Calculated properties

* second transition state in the aqueous cleavage of the Ge-Ge bond of GeH2(GeH3)-GeH3 (a cluster model of germanium) by water, 3 further explicit waters, in pure water, direct path with no adduct; at this point: H transfer: ωB97M-V/SMD//B3LYP-D4 intrinsic atomic orbital charge on the central Ge 0.66 e, intrinsic atomic orbital charge on the leaving Ge -0.19 e
* zinc at a Σ5 coincidence-site-lattice symmetric tilt boundary in fcc Cu, (310) plane and [001] tilt axis, Cu-site substitution, solute areal density 4.95 nm⁻²: DFT (r2SCAN) shortest Zn-Cu distance 2.58 Å, Bader charge of the Zn solute 0.35 e, expansion normal to the boundary, relative to the clean one 0.10 Å
* amorphous InGaZnO4 with a low mass density of 5.24 g cm⁻³, In atom (bonded to 6 O; 2.94 Å from the defect) at an O vacancy holding one H (charge -1; as H on metal; the missing O was bonded to 2 Ga and 1 Zn; nearest metals Zn at 1.5 Å, Ga at 1.7 Å, Ga at 2.1 Å, In at 3.3 Å and In at 3.8 Å): HSE06 on r²SCAN geometries (remark: such values missed their lab check, which had only other elements; a learned potential made the glass; metals trap two of the electrons, and in HSE06 such forms are almost never as stable as charge +1) quadrupole coupling C_Q of ¹¹⁵In -270 MHz
* Pd_3 on Si(111):CH3, one CH3 per outermost Si atom, most stable configuration found, no reaction with the surface: rev-vdW-DF2 (remark: the same calculation in r2SCAN+rVV10 missed its lab check; may include a change of the surface itself; an atom lies within the surface; includes the cost of raising sunken adatoms to the surface; rests on an intact structure that is metastable against reacting with the surface) binding energy per atom against isolated adatoms (positive if bound) -1.35 eV
* OH-terminated α-quartz SiO2(0001) (9.7 geminal silanols/nm²), etch step (*O)2Si(OH)2 + HBr(g) → (*O)2SiBr(OH) + H2O(g) (HBr replacing OH), surface area of 1.44 nm² per cell: rev-vdW-DF2//r²SCAN+rVV10 (remark: not checked against measurements) adsorption energy before reaction (negative if bound) -0.21 eV, reaction energy (from the separated reactants to the separated products) 0.56 eV, reaction energy (from the separated reactants to the adsorbed products, before desorption) 0.37 eV, desorption energy of the gaseous product 0.18 eV
* C2H5SH adsorbed on the clean AlN(10-10) surface, intact molecule, surface coverage 1.08 nm^-2: ωB97M-V//r²SCAN+rVV10 (remark: not checked against measurements; at best metastable, as a reacted form is lower in r2SCAN+rVV10) adsorption energy (negative if bound) -1.41 eV
* zinc-blende-type AlN alloyed with Dy at a cation fraction of 8.33%, fully relaxed, single Al44Dy4N48 SQS: r²SCAN+rVV10 (remark: not checked against measurements) lattice constant a 4.438 Å
* diamond-cubic Ge in Fd-3m, W on Ge's site, in its lowest form at each charge: DD-r²SCAN isotropic principal value of the elastic dipole (positive if it expands the crystal) (charge 0) 2.3 eV
* Ba2Bi3 in Immm, r2SCAN structure, axes a < b < c: r²SCAN with spin–orbit coupling (remark: without dispersion, so weakly bound layers or chains may lie too far apart) mean Fermi velocity 6.85 ×10⁵ m/s
* one N atom replacing one O atom in amorphous In-Ga-Zn oxide (In:Ga:Zn atomic ratio 5:1:3), O site coordinated by one Ga (1.92 Å), one Zn (2.14 Å) and two In (2.26, 2.28 Å) in the pristine host: HISS (remark: a learned potential made the glass; not checked against measurements, and a related check on crystals missed; a single hole may be bound too weakly; one site in one model) effective correlation energy U -1.34 eV
* wurtzite GaN in P63mc, interstitial Zn, charge +2, no free-carrier scattering, averaged over directions: PBEsol (partly with r²SCAN force constants) + T-matrix and Boltzmann transport (remark: the same calculation in r2SCAN missed its lab check on dopants that give free carriers; the defect's scattering is probably a little low) threshold defect concentration (lowering the lattice thermal conductivity at 300 K by 10%) 4.2e+18 cm⁻³, threshold defect concentration (lowering the lattice thermal conductivity at 300 K by 50%) 6.2e+19 cm⁻³
* zinc blende Ge0.5Si0.5, K substitutional on Si: DFT (r2SCAN) unpaired electrons (charge +1) 0.0, unpaired electrons (charge 0) 1, unpaired electrons (charge -1) 0.0, local moment on the K atom (charge 0, in its PAW sphere) 0.04 μB
* bimolecular gas-phase exchange B(CH3)3 + BH3 → BH(CH3)2 + BH2CH3: ωB97X-D3(BJ) B-H distance (new bond in the first product) 1.21 Å, B-H Mayer bond order (new bond in the first product) 0.98, Hirshfeld charge on the B in the first product 0.19 e, B-C distance (new bond in the second product) 1.56 Å, B-C Mayer bond order (new bond in the second product) 1.16, Hirshfeld charge on the B in the second product 0.18 e
* one In atom on free-standing monolayer 1H-MoS2 with two neighbouring S vacancies in the upper face, where it lands from above: r²SCAN+rVV10 (remark: this method missed its lab check) height above the sheet's mid-plane 2.90 Å
* BAs in F-43m, cubic, (111) coherent twin boundary, rotational twin, n-type, carrier concentration 2×10^20 cm^-3: LDA on r²SCAN geometries (remark: not checked against measurements) fault energy 3.6 mJ/m²
* the aqueous half-reaction [CrO2Cl(OH)] + 2 H2O + 3 H⁺ + 3 e⁻ ⇌ [CrCl(OH)2(H2O)3]: r²SCAN-D4/SMD//B3LYP-D4 with no outer waters (remark: the same calculation in ωB97M-V/SMD missed its lab check; the method's mean absolute error on like measurements is 0.26 V) standard reduction potential vs SHE 0.84 V